Calculated properties

| formula | space group | system | expt. | method | remark | result |
|---|---|---|---|---|---|---|
| LaMg2Pt3 | P6/mmm | - | - | DFT-r2SCAN | - | volume 19.1 Å³/atom |
| BaLiNaGeO4 | I-4 | - | - | r2SCAN, for its lowest face | - | surface energy 0.67 J/m²; ionisation energy of the face 4.85 eV |
| HgCuSiPS2 | C2221 | - | - | NEVPT2 | - | energy of Co²⁺'s ⁴T1(F) band 0.85 eV; energy of Co²⁺'s ⁴T1(P) band 2.37 eV |
| HfRaS3 | Pnma | - | - | r2SCAN+rVV10 | - | volume 25.1 Å³/atom |
| Lu3HfV4O12 | P21/m | neutral O vacancy, O-rich | - | DFT-r2SCAN | - | defect formation energy 6.09 eV |
| Ta3Bi7O18 | P1 | - | - | DFT-r2SCAN | - | bulk modulus 83 GPa |
| CuAlTe2 | P-4m2 | - | - | DFT-r2SCAN | - | net moment 0.00 μB/atom |
| K2SnCl4·H2O | Pnma | - | - | DFT-HSE06 | - | calculated least direct gap 4.31 eV; calculated band gap with spin-orbit coupling 4.24 eV |
| SnWV | P4/nmm | - | - | DFT-r2SCAN | - | net moment 0.48 μB/atom |
| Ga2S3 | P-4m2 | substitutional P impurity at the S site | - | the study of a defect (r2SCAN+rVV10, against HSE06's band edges, with one trapped carrier's self-interaction removed) | - | defect's formation energy in mid-gap, under the growth that favours it 2.49 eV |
| PtAlGeIrTe2 | P21/c | - | - | r2SCAN+D4 | - | calculated band gap 0.83 eV |
| Cr3N4(20-21) surface | P-6m2 | - | - | DFT-r2SCAN | - | surface energy 1.91 J/m2 |
| wolframite-type TaGaO4(010) surface | - | - | - | DFT-r2SCAN | - | surface energy 0.91 J/m2 |
| NdBO3 | Pnma | (102) surface | - | DFT-r2SCAN | - | surface energy 0.95 J/m2 |
| AlGa3Cu4Te8 | P-4 | missing Cu atom | - | the study of a defect (r2SCAN+rVV10, against HSE06's band edges) | - | defect's formation energy in mid-gap, under the growth that favours it -0.37 eV |
| WCuGdKO6 | P1 | - | - | DFT-HSE06 | - | energy of formation -2.21 eV/atom |
| AlLiCs2AsP | Cmce | - | - | DFT-HSE06 | - | calculated least direct gap 2.05 eV; calculated band gap with spin-orbit coupling 1.99 eV |
| ReO3-type AlF3 | - | - | AlF3 (R-3c): band gap = 11.0 eV (approximate value) | DFT-HSE06 | - | calculated band gap 10.12 eV |
| Ti2ScSi6 | Cmcm | - | - | DFT-r2SCAN | - | volume 15.0 Å³/atom |
| Al13Li12O26 | P1 | - | - | DFT-r2SCAN | - | density 3.41 g/cm³; energy above competing phases 57 meV/atom; cohesive energy 5.64 eV/atom |
| Hf3C2As2 | R-3m | - | - | DFT-PBEsol | - | bulk modulus 169 GPa |
| BePr2Li4SiO8(101) surface | P-42m | - | - | DFT-r2SCAN | perhaps lowered by a distortion | surface energy 1.10 J/m2 |
| Sn2O3 | R-3 | - | - | DFT-HSE06 | - | calculated band gap 3.21 eV |
| Cu3TiO4 | P-1 | (12-1) surface, on: cation | - | r2SCAN+U | with the H2O split | adsorption energy of H2O on a metal or metalloid ion -0.93 eV; adsorption energy of CO on a metal or metalloid ion less that of H2O 0.40 eV |